Simulation summary

Zr2Ti3Nb (P-6m2, No. 187) / DFT (LDA) (remark: doubtful: it includes the strain energy of another functional's geometry) / ΔH_f: 0.13 eV atom⁻¹